Computed values

We ran DFT (r2SCAN) on PbSi7 (Pm) and found that its bulk modulus is 82 GPa.

When Nb3N2O3 (Cmc21) is calculated with MACE-MPA-0 (machine-learned potential) (remark: doubtful: it relaxed to a cell whose proportions differ from the given one's by over 8%), the bulk modulus is 138 GPa.

When Cs3Bi (Fm-3m) (on the lattice of Rb3Bi) is calculated with SevenNet-l3i5 (machine-learned potential), the bulk modulus is 13 GPa.

When InGa4P5 (I-4) is calculated with GFN1-xTB (tight binding), the bulk modulus is 72 GPa.